Simulation summary

Q: What does r2SCAN+U give for Sr3Cr10O16 (P21/m)?
A: The ΔEf is -2.36 eV per atom.

Q: What does DFT-HSE06 give for CaCl2 (Fm-3m)?
A: The theoretical lowest direct bandgap is 6.27 eV.
In the lab, CaCl2 (Pnnm) shows a band gap of 10.5 eV (single crystal, XPS and quantum yield).

Task: estimate the DFT-HSE06 result for ferroelectric NaNO₂.
Answer: theoretical lowest direct bandgap 4.59 eV
In experiments on it, the optical gap is 3.14 eV (293 K).

Q: What does DFT-r2SCAN give for ZnNi3Fe2O8 (Imm2)?
A: The theoretical band gap is 0.00 eV.

Task: estimate the DFT-r2SCAN result for KMn₃CuP₃ (P4/nmm).
Answer: formation energy with respect to competing phases 4 meV atom⁻¹

Task: estimate the r2SCAN+U result for RbFeF3 (P-1).
Answer: magnetic moment per atom 0.40 μB per atom
In experiments on RbFeF3 (phase not stated), the saturation moment per atom is 0.103 μB (1.46 K, weak spontaneous moment).

Task: estimate the DFT-r2SCAN result for KBa₂IO₆ (P2₁/c).
Answer: magnetic moment per atom 0.00 μB per atom

Task: estimate the DFT-r2SCAN result for Ti₆PtAlN₂ (Fm3̄m).
Answer: volume per atom 13.8 Å³ per atom